Computed values

Q: What does DFT-r2SCAN give for Sr4HfTiO8 in P4/mbm?
A: The volume is 14.3 Å³ per atom.